reaction intermediate of IrCl3(g) + SiH2Cl2(g) → Ir(SiHCl2)Cl2(g) + HCl(g), triplet, whose only reacting bonds are the old Ir-Cl and the new Ir-Si
functional: PBE0-D3(BJ)//ωB97X-D3(BJ)
remark: not checked against measurements; strong spin-orbit coupling is left out
enthalpy at 298 K relative to the separated reactants: -107.1 kJ/mol

the reaction SiHCl3* → SiHCl2* + Cl* on Ni/Si-terminated NiSi(010) (axes b < a < c)
functional: r2SCAN+rVV10//rev-vdW-DF2
remark: the same calculation in rev-vdW-DF2 missed its lab check
activation barrier from the adsorbed reactant: 0.30 eV
energy of the transition state relative to the gas-phase reactant: -0.94 eV

gas-phase abstraction Ru(chd)(CO)3 + F → Ru(cyclo[CH2CHCHCHCHCH])(CO)3 + HF, chd: 1,3-cyclohexadiene
functional: PBE0-D3(BJ)//ωB97X-D3(BJ)
remark: the same calculation in ωB97M-V missed its lab check on transition metals' reaction enthalpies
reaction enthalpy at 298 K: -196.1 kJ/mol

missing As atom near the interface of Al$_2$O$_3$ on In$_{0.5}$Ga$_{0.5}$As(001) terminated by cations, interface 1 (Al$_2$O$_3$ on the upper cation-terminated (001) face of In$_{0.5}$Ga$_{0.5}$As), 4.9 Å into In$_{0.5}$Ga$_{0.5}$As, bonded to 2 Ga + 2 In
functional: HSE06
remark: one site in one model; one charge is only metastable; the defect moves or rebonds away from this site; this method missed its lab check
transition level above valence band of In0.5Ga0.5As (-1/-3): 1.14 eV
transition level below conduction band of In0.5Ga0.5As (-1/-3): -0.62 eV
transition level above valence band of amorphous Al2O3 (-1/-3): 3.53 eV
transition level below conduction band of amorphous Al2O3 (-1/-3): 1.91 eV

W on Ga's site near the interface of amorphous Al2O3 on β-Ga2O3(-201), β-Ga$_2$O$_3$, d = 2.3 Å from interface 1
functional: HISS
remark: one site in one model
transition level above valence band of β-Ga2O3 (+3/+2): 2.92 eV
transition level above valence band of β-Ga2O3 (+2/+1): 3.80 eV
transition level above valence band of β-Ga2O3 (+1/0): 4.65 eV

SiH3Cl adsorbed on Si-terminated MnP-type RhSi(011) (axes b < a < c) precovered with 4.4 PF3 per nm², slab cell with a surface area of 1.58 nm²
functional: r2SCAN+rVV10//rev-vdW-DF2
remark: the same calculation in rev-vdW-DF2 missed its lab check on clean surfaces; an adsorbed state may be short-lived; it binds differently on the clean surface
change in adsorption energy from the clean surface (positive if weaker): 0.36 eV

α-Al$_2$O$_3$, As replacing Al, spin magnetic moments of 1 and 0 μB in charge states -1 and -2, respectively
functional: DD-r2SCAN
remark: such barriers missed their lab check, and real ones can be far lower
classical capture barrier from the configuration-coordinate curves (electron capture at charge -1): 0.29 eV
Marcus capture barrier (electron capture at charge -1): 0.15 eV

5-atom Zn cluster on TiN(111) terminated by a complete F layer at the positions of the next N layer, lowest-energy 3D or upright configuration
functional: r2SCAN+rVV10
remark: an idealized termination
shortest Zn-Zn distance within the cluster: 2.56 Å
shortest distance to a surface F atom: 3.26 Å
net Bader charge on the cluster: 0.12 e
net Hirshfeld spin moment on the cluster: 0.0 μB
adhesion energy against the free cluster frozen in this shape (positive if bound): 0.51 eV

single Ni adatom at a close-packed step of fcc Co(100)
functional: transition-state theory on RPBE
remark: the same calculation in r2SCAN+rVV10 missed its lab check on barriers
rate per path of hopping along the step's foot (25 °C): 3.2e+07 s⁻¹
rate per path of hopping along the step's foot (100 °C): 3.4e+08 s⁻¹
rate per path of hopping along the step's foot (250 °C): 4.9e+09 s⁻¹
rate per path of hopping along the step's foot (400 °C): 2.2e+10 s⁻¹

Al vacancy near the heterointerface of Al$_{0.25}$Ga$_{0.75}$N grown pseudomorphically on GaN(0001), in Al$_{0.25}$Ga$_{0.75}$N, 6.1 Å from interface 2 (GaN (000$\bar{1}$), N face, against Al$_{0.25}$Ga$_{0.75}$N), 4 N neighbours
functional: HSE06
remark: one site in one model; a metastable level; the defect moves or rebonds away from this site; this method missed its lab check; includes rebonding
vertical level above valence band of GaN (charge +3 to +2): 2.03 eV
relaxation energy after the vertical transition (charge +3 to +2): 1.11 eV
vertical level above valence band of GaN (charge +2 to +3): -0.32 eV
relaxation energy after the vertical transition (charge +2 to +3): 1.24 eV
mass-weighted displacement ΔQ between the charge states (+3/+2): 13.7 amu^½ Å

bilayer of GaSe-type GaInSe2 (Se-Ga-In-Se from the bottom) on SnSe2 with its upper layer shifted 5/6 of the cell's long diagonal from AbC CaaC stacking, site letters ordered from the bottom, upper-case letters for anions, strained to a shared in-plane lattice, AbC AbbA configuration at 1/3
functional: r2SCAN+rVV10
remark: not checked against measurements
energy relative to AbC AbbA stacking: 52.59 meV per unit cell
interlayer spacing between the facing atomic planes: 3.609 Å
electrostatic potential step (vacuum above minus below): -227.8 mV

α-cristobalite SiO2(101) with 4.9 single silanols per nm², reaction O-GeCl3* + H2O → O-GeCl2(OH)* + HCl (co-reactant's ligand exchange; following O-H* + GeCl4 → O-GeCl3* + HCl; the grafted Ge is bonded to one O of the surface), 1.63 nm² cell
functional: transition-state theory on RPBE//r2SCAN+rVV10
remark: r2SCAN+rVV10 missed its lab check on barriers
log10 of the rate constant of crossing the barrier in s⁻¹ (from the adsorbed state, 300 °C): 1.6
log10 of the rate constant of crossing the barrier in s⁻¹ (from the adsorbed state, 400 °C): 3.0

HfS2 (P-3m1) with V on 11.1% of the Hf sites (1.7×10²¹ cm⁻³), bulk layered crystal, periodic array of neutral dopants, at the undoped r2SCAN+rVV10 lattice, no spin-orbit coupling
functional: TASK on r2SCAN+rVV10 geometries
remark: not checked against measurements
mean energy of the majority-spin V d level in the conduction band (above the valence band edge): 2.33 eV
bottom of the majority-spin V d level in the conduction band (above the valence band edge): 2.11 eV
top of the majority-spin V d level in the conduction band (above the valence band edge): 2.56 eV
filling of the majority-spin V d level in the conduction band: 0.0 %
share on V of the majority-spin V d level in the conduction band: 44 %

glassy Ga$_2$O$_3$, O atom (bonded to 3 Ga; 3.52 Å from the defect) at interstitial H (charge -1; as a hydroxyl; nearest metals Ga at 2.4 Å, Ga at 2.5 Å, Ga at 2.8 Å, Ga at 3.0 Å and Ga at 3.0 Å)
functional: r2SCAN
remark: such values missed their lab check; a learned potential made the glass; metals trap two of the electrons; includes a lasting rearrangement of the glass; the sign means little, as η is near 1
quadrupole coupling C_Q of ¹⁷O: 4.83 MHz
field-gradient asymmetry η: 0.99

monoclinic Al$_7$BN$_8$ (Cm, #8), Ba replacing Al, ordered alloy, Wyckoff 4b, NN: 4 N, d$_{avg}$ = 1.90 Å, Δμ$_i$ = 0 vs. pure elements
functional: HSE06
remark: not checked against measurements
formation energy with Fermi level at valence band top (charge +2): 3.95 eV

orthorhombic Hf0.5Zr0.5O2 between W(001) electrodes, O atom (bonded to 1 Hf at 2.06 Å, 2 Zr at 2.20 to 2.21 Å and 1 La at 2.59 Å; bonded to the added La; 3.7 Å into the orthorhombic Hf0.5Zr0.5O2 from the electrode's outer plane that the polarization points towards) at La on Hf's site (2.4 Å into the orthorhombic Hf0.5Zr0.5O2 from the electrode's outer plane that the polarization points towards) in a stack
functional: PBEsol ΔSCF on r2SCAN geometries
remark: atoms' shifts narrowly missed their lab check; one small model of the interface; the oxide's binding energies are probably too high
core-level O 1s binding energy (from the Fermi level, calibrated to one measured line): 531.11 eV